Computed values

Formula; Space group; System; Functional; Remark; Result
Nb₈Ru₃Cu₅; P4mm, #99; -; PBEsol; without LO-TO splitting; highest Γ-point phonon frequency 248 cm-1
Heusler TiRu₂Ga; -; -; vdW-DF-cx; -; "density of electronic states g(E) within roughly 0.2 eV on either side of the Fermi level 0.872 states/eV per atom; mean Fermi speed 3.383 10⁵ m/s"
hexagonal tricobalt nitride; -; (10-10) biaxial strain, ε = +1.6%; HSEsol; -; net magnetic moment μ 1.00 μB/atom
YMgAsO; P4/nmm; -; HSE06; -; average volume per atom 18.3 Å³/atom
Sr2CoPt3Si4; P-4m2; -; PET-OMat-S (machine-learned potential); -; average volume per atom 18.1 Å³/atom
C₃H₃ClN₂O₃; P2₁/m, #11; -; rVV10; doubtful; hole effective mass (harmonic mean over directions) 4.024 m₀
Al₂Se₃S₂; Cm, #8; -; rev-vdW-DF2; -; electron effective mass m* 0.26 m₀
UCuGa; P-62m, #189; -; r²SCAN; -; "density of electronic states g(E) within roughly 0.2 eV on either side of the Fermi level 0.903 states/eV per atom; degree of spin polarisation around EF 59.11 %; largest local magnetic moment (spin contribution) 2.333 μ_B"